First-principles data

Formula, Symmetry, Case, Method, Remark, Result
ScZr2Sb, P42/mmc, (112) surface, r²SCAN, -, E_vac − EF 3.4 eV
Hf3 N4 Zr1, #194, Br interstitial (Brᵢ), r²SCAN, with one N atom pushed out of its site, V(host + one Br atom) − V(host) 27.6 Å3
Hg1 Se1 Sn1, #67, neutral Sn vacancy (V_{Sn}), r2SCAN+rVV10, -, change in total cell magnetization due to one vacancy 0.00 μB
Ge1 Sb4 Si1 Zn2, #82, -, r²SCAN, -, crystal density 5.34 g/cm³; E_compound − E_competing phases 31 meV atom⁻¹; atomization energy per atom 2.75 eV/atom